According to PBEsol+DMFT, Ba3SrRh2O8 in P-3m1 has a largest long-lived d-shell local moment in the paramagnetic state of 0.652 μB and a highest instantaneous on-site magnetic moment of the d electrons of 1.378 μB. At the PBEsol+DMFT level, trigonal Ni2 Pd1 in P$\bar{3}$m1 shows a largest long-lived d-shell local moment in the paramagnetic state of 0.485 μB, a highest instantaneous on-site magnetic moment of the d electrons of 1.051 μB and a quasiparticle mass renormalization of 2.753. According to PBEsol+DMFT, cubic Co1 Cu1 P1 in F$\bar{4}$3m (same cell size and shape as CoCuAs) has a largest long-lived d-shell local moment in the paramagnetic state of 0.422 μB, a highest instantaneous on-site magnetic moment of the d electrons of 1.505 μB and a quasiparticle mass renormalization of 1.588. At the PBEsol+DMFT level, GdCuF6 in R-3m (on the lattice of LaCuF6) shows a largest long-lived d-shell local moment in the paramagnetic state of 1.795 μB and a highest instantaneous on-site magnetic moment of the d electrons of 1.843 μB.